compound, space group, case, method, average outward relaxation of the first-neighbor shell around the defect [Å], max. displacement of host atoms [Å]
orthorhombic Be₃O₄Zn, Amm2, "neutral Be vacancy (VBe) (site 2 of 2), 32-atom cell", DFT-PBE, 0.307, 0.350
cubic ordered InSb₀.₇₅As₀.₂₅, P4̄3m, "neutral Sb vacancy (VSb), 32-atom cell", DFT-PBE, -0.087, 0.690